Computed values

monoclinic Pt2S3Se (P2/m), 2D form, 2 layers by HSE06+D3 => EA 4.5 eV
cubic Zr2C (001) surface, 4.7 Å film by DFT-LDA => EA 3.3 eV
tetragonal Pb2AcNaS4 (100) surface (I4/mmm), 11.8 Å film by HSE06 hybrid DFT => EA 2.4 eV
tetragonal Ba2Se3 (110) surface (I4_1md), 10.7 Å film by r2SCAN meta-GGA => EA 3.5 eV
tetragonal BeCN2 (110) surface (I-42d), 5.4 Å film by r2SCAN meta-GGA => EA 1.5 eV
Lu2O2Se (P-3m1), (11-20) surface, 5.6 Å film by HSE06 hybrid DFT => EA 2.3 eV
cubic GaYF6 (001) surface (Fm-3m), 16.2 Å film by HISS => EA 2.8 eV
Cr2Mg2O7, film with its surfaces parallel to the (110) planes, about 15 Å thick (on the ordered crystal's own axes) by HISS (remark: doubtful) => EA 4.5 eV
trigonal GaIn3As4 (11-20) surface (P3m1), 6.3 Å film by r2SCAN meta-GGA => EA 4.2 eV
monoclinic PbGe2Br6 (C2/m), 2D form, 3 layers by rVV10 => EA 4.6 eV
CsGaBr4 (Pnma), (001) surface, 10.0 Å film by AM05 => EA 3.4 eV
MnCa2Br6, bromine-site sulfur (next to 2 Ca and 1 Mn) in a sheet, 1 in 18 by HSE06 hybrid DFT => EA 5.8 eV
IrPTe (Pbca), (001) surface, 18.3 Å film by r²SCAN+SOC => EA 4.3 eV
monoclinic ZnCsAs (010) surface (C2/m), 8.3 Å film by DFT (PBEsol) => EA 1.8 eV
zircon VDyO4 (110) surface, 5.0 Å film by r2SCAN meta-GGA => EA 5.3 eV
GeAsSe (C2/m), sheet, 2 layers by rVV10 => EA 4.6 eV
tetragonal ScSrSb (100) surface (P4/nmm), 4.5 Å film by HSE06 hybrid DFT => EA 2.6 eV
ZrTeS4, tellurium-site niobium in a sheet, 1 in 6 by HSEsol (remark: doubtful) => EA 5.0 eV
monoclinic Zr2Hf3Se10 (C2/m), 2D form, 1 layer by r²SCAN+D3(BJ)-ATM => EA 5.1 eV
RhGaSe3, neutral Se vacancy (next to 1 Ga and 3 Rh) in a sheet, 20-atom cell by DFT (PBEsol) (remark: doubtful) => EA 4.5 eV
orthorhombic GaCdNO (100) surface (Pca2_1), 11.6 Å film by HISS => EA 3.9 eV
tetragonal Al2GaInP4 (100) surface (I-42m), 11.1 Å film by r2SCAN meta-GGA => EA 4.1 eV
MoW2S4Te2, neutral molybdenum antisite on the tellurium site (next to 1 Mo and 2 W) in a sheet, 27-atom cell by DFT (PBEsol) (remark: doubtful) => EA 3.6 eV
TlI3 (Pnma), (001) surface, 9.6 Å film by HSE12 => EA 4.0 eV